crystal  symmetry  functional  highest long-lived on-site d-electron moment in the paramagnetic (PM) phase [μ_B]  max. d-shell μ_inst [μ_B]  quasiparticle mass enhancement
MoCo4Pt  F-43m, no. 216  PBEsol+DMFT  0.579  1.824  1.813